Calculated properties

compound  space group  system  functional  result  measured
NiCuAg2  C2/m  -  DFT (PBEsol)  magnetic moment 0.05 μ_B/atom  -
cubic MnCu₂Al  Fm3̄m, no. 225  in the MnNi₂Al lattice  TPSS  magnetic moment 0.85 μ_B/atom  unstrained MnCu2Al (Fm-3m): saturation moment per atom = 1 μB (extrapolated to 0 K)
scheelite-type ScVO4  I41/a  -  PET-OMAD-S (machine-learned potential)  elastic stiffness constant C44 47.14 GPa; Hill-averaged Poisson ratio 0.372; speed of sound (longitudinal, polycrystalline) 7.317 km s⁻¹; transverse acoustic velocity v_T in polycrystalline form 3.299 km s⁻¹; Θ_D (elastic) 509.5 K  -
cubic CsLuRuH₆  F4̄3m, no. 216  -  HSEsol+SOC  calculated E_g 2.90 eV  -